{"compound": "As dangling bond (backed by one As, one Ga and one In) with O in place of the As near the interface of Al2O3 on As-terminated In0.5Ga0.5As(001)", "system": "0.9 Å below the upper Al2O3/As-terminated In0.5Ga0.5As(001) interface (interface 1), in the In0.5Ga0.5As", "method": "r2SCAN meta-GGA", "remark": "one site in one model; shallow levels aren't counted; includes a wider rearrangement of the stack", "lowest-energy charge state over the entire In0.5Ga0.5As bandgap [e]": -2}